Task: estimate the ωB97M-V//ωB97X-D3(BJ) result for the gas-phase protolysis Mo((CH3)3CN)2(N(CH3)2)2 + CH3OH → Mo((CH3)3CN)2(N(CH3)2)(CH3O) + HN(CH3)2 (remark: this method missed its lab check on activation energies).
Answer: 298 K activation enthalpy for the singlet channel measured from the separated-reactant asymptote 0.2 kJ/mol

Task: estimate the HSE06 ΔSCF on r2SCAN+rVV10 geometries result for a C atom (bonded to 3 H and C; one of 2 alike) of intact adsorbed acetylacetone (enol) on fluorinated monoclinic HfO2(001), with 7.6 bridging F per nm² (coverage 0.95 per nm²) (remark: its lab check passed, but had no case like this; one of several forms of this termination; the surface is metastable, as it has a lower form).
Answer: C 1s binding energy (referenced to the vacuum level of the adsorbate-free surface, calibrated to one measured line) 291.26 eV

Task: estimate the r2SCAN result for an O atom (bonded to 2 In and 2 Zn at 1.85 to 2.18 Å) in amorphous In-Zn oxide (In:Zn = 1:2) (defect-free, quenched sample 7) (remark: such values missed their lab check; a learned potential made the glass).
Answer: ¹⁷O QCC (C_Q) -2.16 MHz and quadrupolar asymmetry parameter η_Q 0.53

Task: estimate the DD-r2SCAN result for the Sn–Ni complex (Sn(Si)–Niᵢ) in diamond cubic Si (spin magnetic moments of 1 and 0 μB in charge states +1 and 0, respectively) (remark: the pair isn't bound at some charges; such values missed their lab check).
Answer: relaxation energy in charge state +1, from the equilibrium geometry of charge state 0 0.08 eV, HR factor, q = +1, starting at the q = 0 geometry 5.1, effective phonon energy ħΩ in charge state +1, along the +1/0 configuration coordinate 15 meV, relaxation energy in charge state 0, from the equilibrium geometry of charge state +1 0.08 eV, HR factor, q = 0, starting at the q = +1 geometry 5.2 and effective phonon energy ħΩ in charge state 0, along the +1/0 configuration coordinate 15 meV

Task: estimate the RPBE on rescaled r2SCAN geometries result for an unsupported 0.87-nm-thick nanosheet with (111) faces, made of TiSi₂ (space group Fddd, no. 70) (shortest axis a, longest axis c, slab of 14 atomic planes terminated by Si on both sides, cut 0.28 Å above the next Si plane, top face carrying an ordered H layer at 4.4 atoms nm⁻², at 300 K with current in the [11̄0] direction) (remark: not checked against measurements).
Answer: width-normalized ballistic conductance 3.76 G₀/nm, specific ballistic conductance G_b/A 0.332 ×10¹⁵ S/m², conductance per unit cross section relative to bulk in the ballistic limit 0.542 and conductivity relative to bulk at the same constant relaxation time 0.272

Task: estimate the PBEsol result for the band of the umbrella of CH3 bonded to N (6 modes per cell) at the reacting site after the step Ge-O-H* + Hf(NMe2)4 → Ge-O-Hf(NMe2)3* + HNMe2 (earlier: GeCl4 binds at O-H and loses Cl as HCl, then H2O replaces the grafted group's Cl with OH, releasing HCl (three times)) on SiO₂(101) (α-cristobalite, 4.9 single silanols/nm²) (cell area 1.6 nm²) (remark: such values missed their lab check in r2SCAN+rVV10; the product may have lower forms).
Answer: intensity-weighted ⟨ν̃_harm⟩ 1384 cm^-1

Q: What does PBEsol give for the polar Pca2₁ phase of HfO₂ with 3.12 cat.% Sr and 6.25 cat.% Nb (zero external stress, random alloy modelled by one Hf₂₉Nb₂SrO₆₄ SQS) (remark: not checked against measurements)?
A: The bulk modulus (Voigt–Reuss–Hill average) is 210 GPa and the G_VRH is 108 GPa.

Task: estimate the r2SCAN ΔSCF on r2SCAN+rVV10 geometries result for a C atom (bonded to 2 O and C) of intact adsorbed acetic acid on clean a-Al₂O₃ slab (adsorption density 0.90 nm⁻²) (remark: not checked against measurements; one small patch, and a learned potential made the glass; at best metastable, as a reacted form is lower; less sure, as electrons probably drifted into a level that the hole pulls down).
Answer: chemical shift ΔE_b of the carbon 1s binding energy relative to carbon bonded to 2 oxygen atoms and to carbon in AcOH vapour 0.62 eV and final-state contribution to the C 1s core-level shift relative to C bonded to 2 O and C in gas-phase AcOH -1.58 eV

Q: What does BEEF-vdW on rev-vdW-DF2 geometries give for an ordered monolayer of the carboxylic acid C9H18O2 (R-COOH → RCOO* + ½ H2, R = octyl) on clean iridium (111) surface (remark: this kind of calculation missed its lab check)?
A: The most stable coverage by energy per molecule (among 3.93, 4.49 and 5.24) is 3.93 molecules/nm².

Task: estimate the PBEsol result for the band of the rock of CH3 bonded to N (mixed with the rock of CH3 bonded to C; the higher in wavenumber of 2 such; 3 modes per cell) at the reacting site after the step N-H* + Hf(NEtMe)4 → N-Hf(NEtMe)3* + HNEtMe on AlN(10-10), with one NH2 on each top Al and one H on each top N (0.9 nm² cell) (remark: not checked against measurements; the product may have lower forms).
Answer: out-of-plane IR intensity per cell 12 km/mol

Q: What does HSE06 give for V_O defect in the interface region of a-HfO₂ on a-Al₂O₃ (a-HfO₂ side, 1.9 Å from interface 1, site with 3 Hf nearest neighbors) (remark: one site in one model)?
A: The net spin magnetic moment in charge state 0 is 0.00 μ_B and the minimum Hf–Hf distance across the vacancy (q = 0) is 3.18 angstrom.

Q: What does rev-vdW-DF2 give for I adatom on Ni-terminated δ-Ni₂Si(100) (b < a < c setting) with 2.9 CH₂CHCH₂ nm⁻² preadsorbed (surface cell area 1.05 nm²) (remark: this method missed its lab check on clean surfaces; the layer rearranges into a higher form than its reference, and a lower one may exist)?
A: The adsorption energy E_ads (negative = bound) is -2.60 eV and the change in E_ads with respect to the pristine surface (positive = less strongly bound) is 0.52 eV.

Q: What does r2SCAN+rVV10 give for SiH₂Cl₂(ads) on clean Ru(101̄0) (intact molecule, surface coverage 1.09 nm^-2) (remark: at best metastable, as a reacted form is lower in r2SCAN+rVV10)?
A: The shortest bond from adsorbate Cl to surface Ru is 2.55 angstrom, the largest Si-Cl bond length change upon adsorption is 0.029 angstrom and the largest Si-H bond length change upon adsorption is 0.003 angstrom.

Task: estimate the HSE06 on r2SCAN geometries result for an O atom (bonded to 3 In and 1 Zn; 3.04 Å from the defect) at interstitial H (charge -1; as H on metal; nearest metals Zn at 1.7 Å, In at 2.0 Å, Zn at 2.5 Å, In at 3.1 Å and In at 3.3 Å) in amorphous indium zinc oxide with an atomic In:Zn ratio of 2:1 (remark: such values missed their lab check; a learned potential made the glass; usually not the lowest form at this charge; includes a lasting rearrangement of the glass).
Answer: ¹⁷O QCC (C_Q) 1.73 MHz

Task: estimate the RPBE//rev-vdW-DF2 result for SiH₂I on Co/Si-terminated CoSi(100) with 0.6 iPr-dad nm⁻² preadsorbed (1.56 nm² cell, iPr-dad: 1,4-diisopropyl-1,4-diazabutadiene) (remark: the same calculation in rev-vdW-DF2 missed its lab check on clean surfaces).
Answer: formation energy E_f with respect to gaseous SiH₄, HI and H₂ -1.70 eV

Task: estimate the ωB97X-D3(BJ) result for the gas-phase ligand exchange via proton transfer RhF₆ + CH₃CH(CH₃)OH → Rh(CH₃CH(CH₃)O)F₅ + HF.
Answer: newly formed H–F bond distance in product 2 0.93 angstrom and MBO of the newly formed H–F bond in product 2 0.97

Q: What does HSE06 on r2SCAN geometries give for an H atom (of a hydroxyl; nearest O at 0.971 and 2.13 Å; its O has Zn at 2.06 Å (which has 4 O), Zn at 2.31 Å (5 O), In at 2.42 Å (6 O)) at an O vacancy holding two H (charge +2; as one H on metal and a hydroxyl; the missing O was bonded to 4 Zn; nearest metals Zn at 1.9 Å, Zn at 1.9 Å, Zn at 2.0 Å, Zn at 2.0 Å and Ga at 3.6 Å) in amorphous indium gallium zinc oxide with an atomic ratio of In:Ga:Zn = 5:1:6 (remark: such values missed their lab check, which had only other elements; a learned potential made the glass)?
A: The ²H quadrupolar coupling constant (C_Q) is 0.285 MHz and the quadrupolar asymmetry parameter η_Q is 0.02.

Task: estimate the DD-r2SCAN result for the Ga–vacancy complex (GaZn–VZn) in InGaZnO₄ (space group P2/m, no. 10) (cation-ordered cell, M = 1 μB at charge 0, M = 0 μB at charge -1) (remark: one charge is never the lowest (negative U); such barriers missed their lab check, and real ones can be far lower).
Answer: electron capture barrier E_b (classical, CCD, initial charge state q = 0) 0.35 eV, activation barrier for capture of an electron at charge 0, Marcus model 0.44 eV and Marcus barrier for hole capture in charge state -1 0.03 eV

Task: estimate the DD-PBE0 on HSE06 geometries result for F on O's site next to interstitial F in monoclinic ZrO2 (space group P21/c) (charge -1, spin 1/2, on the O site with 3 Zr at a mean 2.09 Å, about C1 symmetry, nucleus: Zr with 6 O at 2.03 to 2.30 Å and 1 F at 2.34 Å, 3.42 Å from the atom with the most spin) (remark: hardly checked against measurements for such a metal; the orbital term is left out, and may be large; the isotropic part lacks core polarization).
Answer: ⁹¹Zr anisotropic hyperfine coupling constant b (A∥ = a + 2b) -0.97 MHz

Task: estimate the one-shot HSE06 on r2SCAN+rVV10 orbitals and geometries result for a free-standing (001) film of 6 cation layers cut from monoclinic (P21/c) ZrO2 (2×1 cell, bare, doped with 2 Y for Zr and 1 O vacancy per 54 Å² cell, dopants in the outermost cation layer) (remark: the same calculation in r2SCAN+rVV10 missed its lab check; the doped film is only metastable with the dopants in the middle).
Answer: E_seg (vs. film center, negative = favorable) -0.488 eV per Y

Task: estimate the RPBE on r2SCAN+rVV10 geometries result for one Ca atom on free-standing 1L 1H-MoS₂ with a 21.8°-misoriented 5-7 tilt boundary with Mo-Mo bonds (remark: the same calculation in r2SCAN+rVV10 missed its lab check).
Answer: E_sheet + E_free atom − E_sheet+atom at the most stable site 3.70 eV and relative energy of the deepest site (zero: adatom on pristine sheet) -2.95 eV

Task: estimate the optB88-vdW//rev-vdW-DF2 result for breakdown of Al(CH₃)₃I already adsorbed on molybdenum (111) into Al(CH₃)₂I* and CH₃* (remark: the same calculation in rev-vdW-DF2 missed its lab check; only an estimate, as no saddle converged; further bonds break past the saddle).
Answer: forward barrier E_a,fwd, referenced to the adsorbed reactant 0.06 eV

Q: What does HSE06-D3(BJ)//r2SCAN+rVV10 give for the etch reaction GaF3(s) + H2O(g) → GaF2(OH)(g) + HF(g) of bulk solid GaF₃ (space group R-3c) (remark: only r2SCAN+rVV10 has a lab check's verdict)?
A: The overall reaction energy per atom removed is 2.68 eV.

Q: What does LAK with a full core hole on r2SCAN geometries give for an O atom (neighbours Zn at 1.86 Å (which has 4 O), In at 2.04 Å (6 O), In at 2.05 Å (5 O)) in amorphous indium gallium zinc oxide with an atomic ratio of In:Ga:Zn = 4:2:3 (quenched structure 6, no defects, broadening of 1 eV, energy axis shifted so the ZnO peak matches experiment) (remark: such values missed their lab check; a learned potential made the glass)?
A: The O K-edge XANES onset energy at σ = 0.25 Mb is 531.67 eV, the intensity-weighted mean energy of the O K-edge absorption (528–548 eV) is 538.25 eV, the position of the 1st of 4 absorption peaks at the O K edge is 533.8 eV, the absorption peak position E_peak at the O K edge (peak 2 of 4) is 535.9 eV, the O K-edge XANES peak position (peak 3 of 4) is 538.2 eV and the energy of the 4th of 4 peaks in the oxygen K-edge X-ray absorption spectrum is 542.1 eV.

Q: What does r2SCAN on HSE06 geometries give for Hf on the Ga site (HfGa) in cubic GaAs (charge 0, spin 1/2, about D2 symmetry, nucleus: Ga with 4 As at 2.44 to 2.46 Å, 4.07 Å from the atom with the most spin, mean of 4 alike) (remark: another electronic state than HSE06's; the isotropic part lacks core polarization; in a test radical the isotropic part was over 25% off the all-electron value)?
A: The A_iso(⁶⁹Ga) is 235 MHz and the axial hyperfine coupling constant b of ⁶⁹Ga (with A∥ = a + 2b) is 4.36 MHz.

Q: What does HSE06-D3(BJ) on r2SCAN+rVV10 geometries give for one C atom on a free-standing trigonal prismatic (1H) WSe₂ monolayer with one top-plane Se atom removed (at the TS for diffusion through the layer) (remark: bonds of the sheet break open)?
A: The calculated E_gap(Γ) for a sheet supercell of 80 atoms is 1.16 eV.

Task: estimate the B3LYP-D4/C-PCM result for intermediate 3 for Si-O bond breaking by aqueous F⁻ in the SiO₂ model cluster Si(OSiH₃)F₂-OSiH₃ (6 further explicit waters, etchant at 1 mol/L, associative path; at this point: adduct).
Answer: Si(central)–O(leaving) bond length 1.750 angstrom

Task: estimate the r2SCAN result for Sn on Ge's site next to interstitial F in zinc-blende SiGe (space group F-43m) (an ordered alloy, charge +1, C1 but nearly Cs symmetry, local vibrational mode: the 5th highest of 5 found about its light atoms, in a phonon gap) (remark: its lab check passed, but had no case like this; the defect has a further local mode, which wasn't calculated).
Answer: vibrational frequency in the harmonic approximation 331 cm^-1

Q: What does PBEsol on HSE06 geometries give for the F–Si complex (FO–SiLa) in hexagonal La₂O₃ (space group P3̄m1, no. 164) (charge state +1, total spin 1/2, O site with CN = 6 (avg. O–La 2.73 Å), point group ≈ C1) (remark: this charge is never the stable one; the cell is far too small for this state)?
A: The spin population summed over all F atoms is 0.00 electrons, the spin population summed over all La atoms is 0.58 electrons, the spin population summed over all O atoms is 0.41 electrons and the spin population summed over all Si atoms is 0.00 electrons.

Q: What does r2SCAN+rVV10//rev-vdW-DF2 give for the reaction Cu(P(CH3)3)(acac)* → Cu(acac)* + P(CH3)3* on Al-terminated θ-CuAl2(001) precovered with 15.9 Al per nm² (1.83 nm² cell, acac: acetylacetonate) (remark: the same calculation in rev-vdW-DF2 missed its lab check on clean surfaces' barriers; the clean surface was searched harder than the layer; it binds differently on the clean surface; the clean surface's value is doubtful)?
A: The E_TS(covered) − E_TS(clean), both relative to the gas phase is 0.41 eV.

Q: What does r2SCAN on r2SCAN+rVV10 geometries give for the reaction Si-Si + NH3 → Si-NH2 + H-Si of one molecule with one Si-Si bond in a-SiOₓ (x = 1.75, Si₄₀O₇₀ model) (at a 2.32 Å bond chosen as representative, where the Si under attack is bound to 3 O and 1 Si and the departing Si to 2 O and 2 Si, the latter's back bonds at 106°, 106° and 117° to the bond) (remark: barely checked against measurements; the glass is a bond-switching model; other bonds change too; probably about 0.2 eV too low, to judge by coupled cluster on molecules; includes the molecule's move from another atom, where it may react more easily; the search may have missed a lower form)?
A: The activation energy relative to the molecule's lowest-energy state next to the bond is 2.99 eV.

Q: What does TASK on r2SCAN geometries give for InGaZnO4 (R3m) with Pb on 6.25% of the Zn sites (7.7×10²⁰ cm⁻³) (crystal with Ga and Zn in separate layers, periodic array of neutral dopants, at the undoped r2SCAN lattice, site symmetry m, no spin-orbit coupling) (remark: not checked against measurements; one dopant per cell can't show mixed charge states)?
A: The ratio of free-carrier concentration in the host bands to dopant concentration is 0.00.